LaMg₂ZnP₃ (No. 194) by DFT-r2SCAN → compression modulus 68 GPa
LiVO3 (P-1) by DFT-HSE06 → Heyd–Scuseria–Ernzerhof (HSE06) bulk modulus B 43 GPa, shear modulus calculated with the HSE06 hybrid functional 20 GPa, Young's modulus calculated with HSE06 52 GPa
Mg5Au2Cd4 (C2/m) by DFT-r2SCAN → compression modulus 60 GPa
MoSb₂O₆ (No. 2) by DD-RSH-CAM with spin-orbit coupling → theoretical Eg^dir − Eg (DD-RSH-CAM) 0.00 eV
BiMg₂O₂(AsO₄) (No. 63) by r2SCAN+rVV10 → ΔEf -2.13 eV per atom
TeSe (P1) by G₀W₀@r2SCAN (with r2SCAN's spin-orbit coupling added) → theoretical lowest direct G₀W₀ quasiparticle gap including SOC 0.87 eV, theoretical direct QP gap minus fundamental QP gap (G_0W_0, SOC included) 0.04 eV
V₂Te₂O₉ (No. 43) by DFT-r2SCAN → mass density 4.82 g/cc, energy relative to competing phases -8 meV/atom, cohesion energy 4.85 eV per atom
Sc3MgAl (Cmcm) by DFT-PBEsol → area-weighted mean surface energy from the Wulff construction 1.351 J m-2, area fraction of the dominant facet family in the Wulff shape 31 %, flatness of the Wulff polyhedron 1.01, elongation ratio of the Wulff shape 1.03, sphericity of the equilibrium crystal shape 0.95, formation energy at a particle size of 5 nm 0.014 eV per atom
Mg₂HgCdS₄ (001) surface (No. 115) by r2SCAN+rVV10 → E_vac − E_VBM 6.65 eV
ScNi₄Al (No. 65) by DFT-r2SCAN → volume per atom 13.0 Å^3/atom
Li₂Ga₃SbO₈ (No. 212) by DFT-r2SCAN → shear modulus G 77 GPa, modulus of elasticity 196 GPa
HfAu₂ (110) surface (No. 139) by DFT-PBEsol → surface energy per unit area 1.30 J m-2
NbRh (No. 51) by DFT-r2SCAN → ΔEf -0.43 eV per atom
MnGe₂Te₄ (No. 166) by r2SCAN+rVV10 → volume per atom 27.2 Å^3/atom
Tb₁₀Si₃Sb₃ (No. 189) by r2SCAN+rVV10 → shear modulus G 48 GPa, modulus of elasticity 120 GPa
BiSc₆Se₅ (No. 12) by DFT-r2SCAN → volume per atom 21.4 Å^3/atom